{"formula": "InAlPAs", "sg": "R3m", "case": "(11-20) surface, 4.0 Å film", "xc": "GGA-PBE", "ionization energy [eV]": 5.4}